DFT results

[DD-PBE0 on HSE06 geometries] monoclinic hafnium oxide, pair made of a substitutional Ta impurity at the Hf site and a substitutional N impurity at the O site, charge +1, spin 1/2, on the O site with 3 Hf at a mean 2.08 Å, about C1 symmetry, nucleus: Ta with 6 O at 1.94 to 2.17 Å and 1 N at 2.02 Å, part of the defect, 2.02 Å from the atom with the most spin (remark: transition-metal guests' couplings missed their lab check; this charge is never the stable one; the PAW potential made test molecules' isotropic parts too large; the isotropic part lacks core polarization): isotropic part a_iso of the ¹⁸¹Ta hyperfine tensor = -72.1 MHz
[harmonic transition-state theory on RPBE//rev-vdW-DF2] reaction Ru(CH2CHCHCH2)(PhEt)* → Ru(CH2CHCHCH)(PhEt)* + H* on Ru(0001) precovered with 0.6 PhEt per nm², 1.59 nm² cell, PhEt: ethylbenzene (remark: a bond is so stretched that an adsorbate may be little more than its pieces; may be too fast, as any rise to the separated fragments isn't counted): 200 °C forward rate constant, log10(k/s⁻¹) = 7.9, 300 °C forward rate constant, log10(k/s⁻¹) = 8.7, 400 °C forward rate constant, log10(k/s⁻¹) = 9.2
[PBEsol on rescaled r2SCAN geometries] CuAl2 (space group I4/mcm), free-standing 0.75 nm thick (101) film, 12 atomic layers, both faces Al-terminated and cut 0.34 Å above the next Cu layer, with 4.3 N atoms/nm² adsorbed in an ordered layer on the top face (remark: this method missed its lab check on elements' work functions; partly reconstructed from the ideal cut): mean work function φ (upper and lower surfaces) = 4.36 eV
[harmonic transition-state theory on rev-vdW-DF2] surface reaction CH3CH2OH_ads → CH3CH2O_ads + H_ads on Mo(110) with 3.6 × 10¹⁴ cm⁻² of preadsorbed PF3, 1.12 nm² cell (remark: this method missed its lab check on clean surfaces' barriers): 200 °C forward rate constant, log10(k/s⁻¹) = 11.5, 300 °C forward rate constant, log10(k/s⁻¹) = 11.8, 400 °C forward rate constant, log10(k/s⁻¹) = 12.0, log10 of the reverse rate constant in s⁻¹ at 300 °C, per site at unit coverages = -1.0
[r2SCAN-D4//ωB97X-D3(BJ)] gas-phase reaction Rh(CH3O)2F4 + CH3OH → Rh(CH3O)3F3 + HF (remark: the same calculation in ωB97M-V missed its lab check on transition metals' reaction enthalpies): ΔH_rxn at 298 K = -36.8 kJ mol⁻¹
[r2SCAN+rVV10//rev-vdW-DF2] SiH3SiHSiH3 adsorbed on the Ni/Si-terminated (111) surface of NiSi at an acetylacetonate precoverage of 1.9 nm⁻², 1.54 nm² cell, acac: acetylacetonate (remark: the same calculation in rev-vdW-DF2 missed its lab check on clean surfaces): ΔE_f [SiH4(g)/H2(g) reference] = -1.07 eV
[r2SCAN+rVV10] bare Ta(110), Si atom (bonded to N and 3 C; one of 2 alike) of intact adsorbed SiMe3(NHSiMe3), coverage 0.81 per nm²: Si-N bond distance = 1.82 Å, shortest Si-C bond distance = 1.86 Å, d_max(Si–C) = 1.88 Å, height above the topmost non-hydrogen atom of the adsorbate-free surface = 3.7 Å
[DD-r2SCAN] monoclinic IGZO (InGaZnO4) (space group P2/m), pair made of a substitutional N impurity at the O site and a substitutional Li impurity at the Zn site, with its cations ordered, on the O site with 2 Ga + 2 Zn neighbours at a mean 2.03 Å, net spin 1 μB at charge -1 and 0 μB at charge -2 (remark: the pair isn't bound at some charges; such values missed their lab check): vertical photoionization energy for electron emission from charge state -2 = 2.14 eV, vertical transition energy for radiative hole capture, initial charge state -2 = 1.95 eV
[r2SCAN+rVV10] Ta3N5 with an amorphous structure, reaction Ta-N + HCl → Ta-Cl + H-N of one molecule with one Ta-N bond, at one 2 Å bond picked for a low transition state, with the attacked Ta bonded to 5 N, and the leaving N to 3 Ta at angles of 113° and 137° to the bond (remark: this method missed its lab check on reaction energies; a learned potential made the glass; other bonds change too; the search is unsure in glasses with a metal; the molecule splits at another bond first; the attacked bond doesn't fully break): free energy change of the reaction at 25 °C with every gaseous species at 1 bar = 0.41 eV, free energy change of the reaction at 400 °C with every gaseous species at 1 bar = 1.04 eV, free energy change of the reaction at 900 °C with every gaseous species at 1 bar = 1.85 eV
[harmonic transition-state theory on rev-vdW-DF2] the reaction N2* → 2 N* on Rh(211) precovered with 9.4 NH per nm², 1.07 nm² cell (remark: this method missed its lab check on clean surfaces' barriers; the layer rearranges into a higher form than its reference, and a lower one may exist; the barrier may be too high, as the path starts above the reactants' lowest state): log10 of the reverse rate constant in s⁻¹ at 300 °C, per site at unit coverages = 6.5
[r2SCAN] α-alumina (space group R-3c), pair made of a substitutional Hf impurity at the Al site and a substitutional Ca impurity at the Al site, charge 0: average net Bader charge of 3 oxygen atoms at a distance of 1.6 Å from the defect centre = -1.53 e, average net Bader charge of 3 oxygen atoms at a distance of 2.8 Å from the defect centre = -1.62 e, average net Bader charge of 2 aluminum atoms at a distance of 2.9 Å from the defect centre = 2.51 e, average net Bader charge of 3 oxygen atoms at a distance of 3.0 Å from the defect centre = -1.56 e, average net Bader charge of 3 aluminum atoms at a distance of 3.0 Å from the defect centre = 2.51 e, average net Bader charge of 2 oxygen atoms at a distance of 4.6 Å from the defect centre = -1.67 e
[rev-vdW-DF2] Co/Si-terminated CoSi2(110) with adsorbed CH3N(CH3)CH2CH2N: sum of net atomic Bader charges over the adsorbate = -1.37 e, adsorption-induced work function change at a coverage of one adsorbate per 1.21 nm² = -1.05 eV, highest harmonic vibrational frequency of the adsorbate = 3037 1/cm
[r2SCAN] hexagonal niobium disilicide (NbSi2) (space group P6222), unsupported 1.1-nm-thick nanosheet with (0001) faces, made, 5 atomic layers, 300 K, current along [11-20], by projection on atomic spheres: G_layer/G_total (ballistic, layer 1 from the top, Nb/Si) = 27.6 %, G_layer/G_total (ballistic, layer 2 from the top, Nb/Si) = 15.5 %, G_layer/G_total (ballistic, layer 3 from the top, Nb/Si) = 11.8 %, G_layer/G_total (ballistic, layer 4 from the top, Nb/Si) = 15.1 %, G_layer/G_total (ballistic, layer 5 from the top, Nb/Si) = 30.1 %
[DD-PBE0 on HSE06 geometries] α-quartz SiO2 (space group P3221), S on O's site next to interstitial H, charge 0, spin 1/2, about C1 symmetry, nucleus: H with 1 S at 2.21 Å, 3 O at 2.40 to 2.48 Å and 1 Si at 2.53 Å, part of the defect and with the most spin (remark: this charge is never the stable one): isotropic hyperfine constant a of the ¹H nucleus = 1305 MHz, ¹H dipolar hyperfine coupling T (A∥ = a_iso + 2T) = -3.83 MHz, spin-up minus spin-down electron count in the atom's Voronoi cell = 0.738 electrons
[HSE06] Ge vacancy defect near the (001) Ge/GeO2 interface, 0.9 Å into the Ge from interface 1, at a site bonded to 2 Ge + 2 O (remark: one site in one model; one charge is only metastable; the defect moves or rebonds away from this site; includes a wider rearrangement of the stack; not converged with the cell's size; this method missed its lab check): -2/-4 CTL referenced to the VBM of amorphous GeO2 = 4.45 eV, conduction band minimum of amorphous GeO2 minus the (-2/-4) charge transition level = 0.73 eV, thermodynamic charge-state transition energy (-3/-4) from the top of the germanium valence band = 0.90 eV, E_c − E(-3/-4), Ge = -0.23 eV, -3/-4 CTL referenced to the VBM of amorphous GeO2 = 4.45 eV, conduction band minimum of amorphous GeO2 minus the (-3/-4) charge transition level = 0.74 eV
[BEEF-vdW on rev-vdW-DF2 geometries] pristine (010) surface of β-Ga2O3, ordered monolayer of the sulfonic acid C10H5F17O3S (R-SO3H → RSO3* + H*, R = 1H,1H,2H,2H-perfluorodecyl, H* on a surface anion), 1.46 molecules per nm², 1 per cell (remark: this kind of calculation missed its lab check; such changes were mostly too negative): coating-induced work function change Δφ from the vacuum level shift under flat-band conditions = -0.17 eV
[LC-ωPBE-D3(BJ)/SMD//B3LYP-D4] cleavage of the SiF2-Si backbond by NH2O⁻ in water on an edge of the H-capped Si10 cage model of Si(100), 3 further explicit waters, etchant at 1 mol/L, associative path (remark: this method missed its lab check; the change with temperature is unreliable): lg(k/s⁻¹) per bond from Eyring theory at 80 °C and c(etchant) = 1 mol/L = 6.9
[B2GP-PLYP-D3(BJ)//ωB97X-D3(BJ)] e⁻ + TiCl3(Me-amd) → Me-amd⁻ + TiCl3 DEA reaction of the free molecule, Me-amd: N,N'-dimethylacetamidinato (remark: not checked against measurements): thermodynamic threshold energy at 0 K = 2.16 eV
[ωB97M-V/SMD//B3LYP-D4] breaking of the Ge-O bond of Ge(OH)F2-OSiH3 by a H2O2 molecule whose O-O bond stays intact, in aqueous solution, a cluster model of SiGe's oxide, 3 further explicit waters, etchant at 1 mol/L, associative path (remark: this method missed its lab check; another of the molecules may react from a side branch more easily): Gibbs free energy barrier at 25 °C (largest rise from the reactants or any preceding minimum, including off-path minima) = 33.7 kJ mol⁻¹, lg(k/s⁻¹) per bond from Eyring theory at 25 °C and c(etchant) = 1 mol/L = 6.9, per-bond log_10(k_TST/L mol⁻¹ s⁻¹) at 25 °C in the dilute limit = 7.2
[PBEsol on r2SCAN geometries] trigonal divanadium nitride (V2N) (space group P-31m), substitutional Li impurity at the vanadium site, rich limits set by the pure elements or spontaneous vacancies, ignoring other compounds (remark: not checked against measurements): Li impurity formation energy in the V-rich limit, referenced to bulk Li = 1.35 eV, Li impurity formation energy in the N-rich limit, referenced to bulk Li = -0.33 eV
[r2SCAN] cubic niobium nitride (NbN) (space group Fm-3m), under a constant hydrostatic pressure of 8 GPa, in tension along [111], other stresses relaxed, stress and strain counted from the hydrostatic state (remark: in r2SCAN the structure is unstable, or nearly so, even before it's strained): strain enthalpy at 11.2% tensile strain = 76.8 meV/atom, strain enthalpy at 12.5% tensile strain = 91.8 meV/atom, strain enthalpy at 15% tensile strain = 126.2 meV/atom, strain enthalpy at 17.5% tensile strain = 169.7 meV/atom, strain enthalpy at 20% tensile strain = 224.1 meV/atom, strain enthalpy at 22.5% tensile strain = 290.3 meV/atom
[r2SCAN] In_P near the interface of pseudomorphic In0.5Ga0.5As on InP(001), 8.1 Å into the InP from interface 1, at a site bonded to 4 In (remark: one site in one model; one charge is only metastable; the same calculation in HSE06 missed its lab check): Fermi level position above the In0.5Ga0.5As VBM where the stable charge state changes between +1 and 0 = -0.04 eV, Fermi level position above the In0.5Ga0.5As VBM where the stable charge state changes between 0 and -1 = 0.27 eV, Fermi level position above the In0.5Ga0.5As VBM where the stable charge state changes between -1 and -2 = 0.69 eV
[optB86b-vdW on r2SCAN geometries] cubic hafnium nitride (HfN) (space group Fm-3m), substitutional Zr impurity at the Hf site (remark: not checked against measurements): solution energy of Zr relative to bulk Zr and bulk Hf = -0.18 eV
[r2SCAN] hexagonal vanadium disilicide (VSi2) (space group P6222), bound F–vacancy pair, with the vacancy on the Si site,, F next to 2 V and 4 Si: minimum F-V distance = 2.08 Å, minimum F-Si distance = 2.50 Å, d(F–V_Si) with the vacancy at the nearest ideal Si site = 0.54 Å
[r2SCAN on r2SCAN+rVV10 geometries] TiSi2O6 with an amorphous structure, one Cl2 molecule, at one cell's lowest site, centred 2.98 Å from the nearest atom of the undisturbed glass, closest contact Cl to O 3.22 Å (remark: not checked against measurements; a learned potential made the glass; bonds of the glass change; for the intact gas, which may also react with the glass): binding energy of the dissolved species in the host (free gas as zero, negative if bound) = -0.11 eV
[LAK ΔSCF on r2SCAN geometries] amorphous mixed oxide of indium, gallium and zinc in the atomic proportions 1:1:4, O atom (neighbours Ga at 1.87 Å (which has 4 O), Zn at 1.94 Å (4 O), In at 2.13 Å (5 O); 2.86 Å from the defect) at an O vacancy (charge +2; the missing O was bonded to 1 In and 2 Zn; nearest metals Zn at 1.9 Å, Zn at 2.2 Å, Zn at 2.6 Å, In at 3.0 Å and In at 3.4 Å) (remark: not checked against measurements; a learned potential made the glass; without the cell's charged background, about 0.2 eV higher per unit of positive charge): E_B(O 1s) − ⟨E_B(O 1s, defect-free film)⟩ = -0.28 eV
[r2SCAN] hexagonal pentatitanium trisilicide (Ti5Si3) (space group P63/mcm), Cl on Si's site near Si on Ti's site, replacing one 4d Ti atom (remark: probably only metastable against splitting into two defects): point-defect relaxation volume from a 192-site supercell calculation = -2.8 Å3, shortest defect–Ti distance = 2.42 Å
[RPBE] OH on copper (100) covered by half a monolayer of Cl in fourfold hollow sites (c(2×2) overlayer), coverage 0.99 per nm², intact: shortest interfacial O-Cu bond, adsorbate O to substrate Cu = 2.11 Å
[PBEsol on HSE06 geometries] ordered Hf0.5Zr0.5O2 (space group Pc), pair made of a substitutional N impurity at the O site and a substitutional Ga impurity at the Hf site, polar orthorhombic phase, Hf and Zr in alternate (001) planes, charge +1, spin 1/2, on the O site with 2 Hf and 1 Zr at a mean 2.11 Å, about C1 symmetry, nucleus: O with 2 Zr at 2.03 to 2.16 Å and 1 Hf at 2.10 Å, 2.61 Å from the atom with the most spin: isotropic ¹⁷O hyperfine constant A_iso = -7.99 MHz, uniaxial hyperfine constant b of the oxygen-17 nucleus (A∥ = a + 2b) = -6.60 MHz, ¹⁷O quadrupole coupling constant = 1.38 MHz, spin-up minus spin-down electron count in the atom's Voronoi cell = 0.042 electrons
[r2SCAN on HSE06 geometries] aluminum nitride (AlN), pair made of a substitutional Ca impurity at the Al site and a substitutional C impurity at the N site, charge -1, spin 1/2, about C3v symmetry, nucleus: C with 3 Al at 1.92 Å and 1 Ca at 2.25 Å, part of the defect and with the most spin (remark: in a test radical the isotropic part was over 25% off the all-electron value): isotropic ¹³C hyperfine coupling constant = 92.2 MHz, ¹³C anisotropic hyperfine parameter b (A∥ = a + 2b) = 64.1 MHz
[HSE06 on r2SCAN geometries] amorphous mixed oxide of indium, gallium and zinc in the atomic proportions 1:2:1, Zn atom (neighbours O at 1.87, 1.93 and 1.93 Å; nearest metal Ga at 3.13 Å; 2.02 Å from the defect) at an O vacancy with two H 2.4 and 2.7 Å away (charge +1; as H2; the missing O was bonded to 1 In, 1 Ga and 1 Zn; the metals nearest to the vacant site are Ga at 2.0 Å, Zn at 2.0 Å, In at 2.9 Å, Ga at 3.1 Å and Ga at 3.2 Å) (remark: not checked against measurements; a learned potential made the glass; the isotropic part lacks core polarization; this form is never the stable one in HSE06): a_iso(⁶⁷Zn) = 80.1 MHz, smallest-magnitude ⁶⁷Zn A-tensor principal component = 73.2 MHz, zinc-67 principal hyperfine parameter A of intermediate magnitude = 75.3 MHz, principal value of A(⁶⁷Zn) with the largest magnitude = 91.6 MHz
[r2SCAN] Mo segregated at the Σ7 (321)[-111] symmetric tilt grain boundary in fcc Ir, one solute atom per 0.83 nm² (remark: this method missed its lab check): E_seg,min (from a bulk Ir substitutional site, negative if bound) = -0.01 eV